DFT (r2SCAN) run on MgBeSn2P4 (space group I-4, No. 82) finished: magnetic moment per atom = 0.00 μ_B/atom
r2SCAN+rVV10 run on MgIn2GeN4 (space group Pmn21, No. 31) finished: magnetic moment per atom = 0.00 μ_B/atom
DFT (r2SCAN) run on SrPd3O6 (space group Cmmm) finished: magnetic moment per atom = 0.00 μ_B/atom
r2SCANh run on PdSe (space group P42/m, No. 84) finished: magnetic moment per atom = 0.00 μ_B/atom